Computed values

When intermetallic CoCu (space group P-3m1) is calculated with EAM (force field), the compression modulus is 144 GPa.
We ran PBE on ScInO3 (space group R32) and found that its compression modulus is 159 GPa.
We ran WC on BaLi2Se2 (space group I4/mmm) and found that its compression modulus is 42 GPa.
We ran PBE on Mg3GeO4 (space group Cmmm) and found that its compression modulus is 139 GPa.
When Ga3P2As (space group Imm2) (fixed In3P2As cell) is calculated with PBEsol, the compression modulus is 21 GPa.
When ordered Zr0.25Hf0.75O2 (space group P2/m) is calculated with MACE-MPA-0 (machine-learned potential), the compression modulus is 205 GPa.
When InBSb2 (space group P-4m2) is calculated with PBE, the compression modulus is 55 GPa.
When the calcium silver arsenide CaAgAs (space group P63/mmc) (fixed CaAuAs cell) is calculated with PBEsol, the compression modulus is 62 GPa.